First-principles data

We ran r2SCAN on Al2NbTi3N2 (No. 156) and found that its C11 is 324 GPa, its C12 is 101 GPa, its C13 is 101 GPa, its C33 is 325 GPa, its C44 is 139 GPa and its C14 is -4.7 GPa.
When HfFe5B2 (Immm) is calculated with r2SCAN, the C44 is 111 GPa, the C55 is 187 GPa and the C66 is 160 GPa.
We ran r2SCAN on Ga2Si2O7 (No. 12) (remark: elastically unstable) and found that its C44 is 95.3 GPa, its C55 is 74.5 GPa, its C66 is -12.0 GPa, its C15 is 69.5 GPa, its C25 is 7.2 GPa and its C35 is 6.0 GPa.
We ran r2SCAN on LaCrO5H (No. 14) and found that its C11 is 111 GPa, its C12 is 47.4 GPa, its C13 is 66.1 GPa, its C22 is 117 GPa, its C23 is 51.8 GPa and its C33 is 106 GPa.